With harmonic transition-state theory on RPBE//rev-vdW-DF2, we obtain for the reaction RuF* → Ru* + F* on Ru(0001) precovered with 9.8 NH per nm² (simulation cell of 1.02 nm² in the surface plane) (remark: the barrier may be too high, as the path starts above the reactants' lowest state) a log10 k_fwd (s⁻¹) at 200 °C of -6.2, a log10 k_fwd (s⁻¹) at 300 °C of -2.9 and a log10 k_fwd (s⁻¹) at 400 °C of -0.6. With harmonic transition-state theory on optB88-vdW//rev-vdW-DF2, we obtain for the reaction Al(N(CH3)2)(CH3)* → Al(N(CH3)2)* + CH3* on Mo(111) (remark: the same calculation in rev-vdW-DF2 missed its lab check on barriers) a log10 k_fwd (s⁻¹) at 200 °C of 10.1, a log10 k_fwd (s⁻¹) at 300 °C of 10.8, a log10 k_fwd (s⁻¹) at 400 °C of 11.3 and a log10 of the reverse reaction rate per site in s⁻¹ at unit coverages and 300 °C of 10.0. Calculations on the reaction C6H6* → CHCHCHCHCHCH* on Rh(111) with harmonic transition-state theory on optB88-vdW//rev-vdW-DF2 (remark: the same calculation in rev-vdW-DF2 missed its lab check on barriers) yield a log10 k_fwd (s⁻¹) at 200 °C of -2.1, a log10 k_fwd (s⁻¹) at 300 °C of 0.6, a log10 k_fwd (s⁻¹) at 400 °C of 2.5, a log10(k_rev/s⁻¹) at 300 °C of 7.8 and a log10 of the reaction probability per incident gas molecule at 300 °C of 0.0. With harmonic transition-state theory on RPBE//rev-vdW-DF2, we obtain for the reaction NH2N* → NHN* + H* on Ir(111) a log10 k_fwd (s⁻¹) at 200 °C of 5.1, a log10 k_fwd (s⁻¹) at 300 °C of 6.6, a log10 k_fwd (s⁻¹) at 400 °C of 7.6 and a log10 of the reverse reaction rate per site in s⁻¹ at unit coverages and 300 °C of 5.6.